Simulation summary

- α-cristobalite SiO2(101) surface with 4.9 single silanol groups per nm², band of the Si-O stretch of OH bonded to Si (the higher in wavenumber of 2 such; one mode per cell) at the reacting site before the step Al-O-H* + Hf(NMe2)4 → Al-O-Hf(NMe2)3* + HNMe2 (earlier: AlMe3 monomer binds at O-H and loses Me as CH4, then H2O replaces the grafted group's Me with OH, releasing CH4 (twice)), supercell cross-section 1.6 nm²: rev-vdW-DF2 mean internuclear distance r of the bonds taking part in the stretch 1.624 Å
- hydroxylated m-HfO2(001) surface at a bridging OH coverage of 7.6 nm⁻², band of the Mo-O stretch of O bonded to Mo (one mode per cell) at the reacting site after the step O-H* + MoO2Cl2 → O-MoO2Cl* + HCl, supercell cross-section 1.1 nm²: r2SCAN+rVV10 (remark: the product may have lower forms) mean internuclear distance r of the bonds taking part in the stretch 1.689 Å, k_∥ (Cartesian, interatomic, along the bond) 47.0 eV/Å²
- β-Si3N4(10-10) with 4.5 NH2/nm² and 4.5 NH/nm², band of the Si-N stretch of NH2 bonded to Si (2 modes per cell) at the reacting site before the step N-H* + SiMe3(NMe2) → N-SiMe3* + HNMe2, supercell cross-section 1.3 nm²: r2SCAN+rVV10 mean internuclear distance r of the bonds taking part in the stretch 1.729 Å, k_∥ (Cartesian, interatomic, along the bond) 19.7 eV/Å²
- hydroxylated α-Al2O3(0001), with 15.3 bridging OH per nm², band of the O-H stretch of hydrogen-bonded OH bonded to two Al (one mode per cell) at the reacting site after the step O-H* + RuCp2 → O-Ru(C5H5)* + CpH, 1.4 nm² cell: PBEsol (remark: the product may have lower forms) mean internuclear distance r of the bonds taking part in the stretch 0.977 Å
- Ru(0001) with no preadsorbed species, band of the symmetric Ru-Si stretch of Si bonded to two C and three Ru (mixed with the motion of the slab's own bonds; one mode per cell) at the reacting site after the step SiMe3* → SiMe2* + Me* (earlier: SiMe3(NMe2) dissociates at its bond to NMe2), supercell cross-section 1.0 nm²: r2SCAN+rVV10 (remark: the product may have lower forms) mean internuclear distance r of the bonds taking part in the stretch 2.401 Å, k_∥ (Cartesian, interatomic, along the bond) 6.0 eV/Å², band composition (share of the assigned motion) 37 %
- Si0.5Ge0.5(100)-(2×1), with one H on each dimer atom, band of the antisymmetric Si-C stretch of CH3 bonded to Si (mixed with the rock of CH3 bonded to Si; 2 modes per cell) at the reacting site after the step Si-H* + SiMe3(NMe2) → Si-SiMe3* + HNMe2, 1.2 nm² cell: PBEsol (remark: one random arrangement of the alloy; the product may have lower forms) mean internuclear distance r of the bonds taking part in the stretch 1.877 Å
- H-passivated Si(100)-2×1 surface made up of H–Si–Si–H dimers, band of the antisymmetric N-C stretch of CH2 bonded to C and N (mixed with the rock of CH3 bonded to C; rock of CH2 bonded to C and N; 6 modes per cell) at the reacting site after the step Si-H* + Hf(NEt2)4 → Si-Hf(NEt2)3* + HNEt2, supercell cross-section 1.2 nm²: rev-vdW-DF2 (remark: the product may have lower forms) mean internuclear distance r of the bonds taking part in the stretch 1.459 Å
- amorphous InGaZnO4 surface carrying 6.9 × 10¹⁴ OH/cm², band of the Ga-O stretch of OH bonded to Ga (one mode per cell) at the reacting site after the step O-SiH3* + H2O → O-SiH2(OH)* + H2 (earlier: SiH3(NiPr2) binds at O-H and loses NiPr2 as HNiPr2), supercell cross-section 1.2 nm²: rev-vdW-DF2 (remark: one small patch, and a learned potential made the glass; the product may have lower forms) mean internuclear distance r of the bonds taking part in the stretch 1.845 Å
- Al(111) with no preadsorbed species, band of the antisymmetric N-C stretch of CH3 bonded to N (one mode per cell) at the reacting site after the step SiMe3(NMe2) → SiMe3* + NMe2*, supercell cross-section 1.1 nm²: r2SCAN+rVV10 (remark: the product may have lower forms) mean internuclear distance r of the bonds taking part in the stretch 1.448 Å, k_∥ (Cartesian, interatomic, along the bond) 20.3 eV/Å²
- one-third dissociated H2S monolayer on zinc-blende ZnS(110) (one molecule per surface Zn, fragments SH and H), band of the free S-H stretch of weakly hydrogen-bonded SH2 bonded to Zn (one mode per cell) at the reacting site after the step S-H* + HfCl4 → S-HfCl3* + HCl, supercell cross-section 1.2 nm²: r2SCAN+rVV10 (remark: the product may have lower forms) mean internuclear distance r of the bonds taking part in the stretch 1.345 Å, k_∥ (Cartesian, interatomic, along the bond) 24.8 eV/Å²
- Mo(110) with no preadsorbed species, band of the symmetric Mo-N stretch of N bonded to two C and two Mo (mixed with the motion of the slab's own bonds; one mode per cell) at the reacting site before the step NMe2* + H* → HNMe2 (earlier: HNMe2 dissociates at a bond to H), supercell cross-section 1.1 nm²: rev-vdW-DF2 mean internuclear distance r of the bonds taking part in the stretch 2.200 Å
- 2×1-reconstructed (100) face of germanium with each row consisting of identically oriented SH–Ge–Ge–H dimers, band of the antisymmetric Hf-N stretch of N bonded to two C and Hf (mixed with the rock of CH3 bonded to N; symmetric N-C stretch of CH3 bonded to N; one mode per cell) at the reacting site after the step S-H* + Hf(NMe2)4 → S-Hf(NMe2)3* + HNMe2, supercell cross-section 1.3 nm²: rev-vdW-DF2 (remark: the product may have lower forms) mean internuclear distance r of the bonds taking part in the stretch 2.022 Å
- Ir(111) with no preadsorbed species, band of the symmetric Ir-C stretch of C bonded to three Ir and O (mixed with the skeletal bend at Ir bonded to C and 9 Ir; skeletal bend at Ir bonded to C, Co and 9 Ir; one mode per cell) at the reacting site after the step CoCp(CO)2 → Co(C5H5)(CO)* + CO*, supercell cross-section 1.0 nm²: PBEsol (remark: the product may have lower forms) mean internuclear distance r of the bonds taking part in the stretch 2.100 Å